| Compound | Symmetry | Method | DOS within ~0.4 eV of E_F [states/eV per atom] |
|---|---|---|---|
| HfNi2B2 | I4/mmm | HSE12s | 0.359 |